Within r²SCAN, interstitial O paired with Ti substituting for Ru in Ru (ruthenium) (P63/mmc) (supercell of 96 sites, pair distance 2.74 Å, 3 shared host neighbours, O with 4 neighbouring Ru) is found to have a change in the relaxation volume on pairing of -0.1 Å³, a largest displacement of a host atom of 0.34 Å, a Bader charge of Ti of 1.41 e, a shortest Ti-Ru distance of 2.65 Å, a displacement of Ti off the lattice site of 0.02 Å and a Bader charge of O of -0.97 e.
Within r²SCAN, interstitial O paired with Si substituting for Mo in Mo (molybdenum) (Im-3m) (supercell of 108 sites, pair distance 3.30 Å, 2 shared host neighbours, O with 4 neighbouring Mo) is found to have a change in the relaxation volume on pairing of 0.5 Å³, a largest displacement of a host atom of 0.34 Å, a Bader charge of Si of -0.55 e, a shortest Si-Mo distance of 2.68 Å, a displacement of Si off the lattice site of 0.08 Å and a Bader charge of O of -1.25 e.
A pair of Mo atoms, each substituting for Cu, in Cu (copper) (Fm-3m) (108-site supercell, pair separation 4.41 Å, lattice-site separation 4.37 Å, 2 common host neighbors) was studied in r²SCAN, where its change in the relaxation volume on pairing equals -0.2 Å³, its largest displacement of a host atom equals 0.05 Å, its Bader charge of Mo equals 0.55 e, its shortest Mo-Cu distance equals 2.56 Å and its displacement of Mo off the lattice site equals 0.02 Å.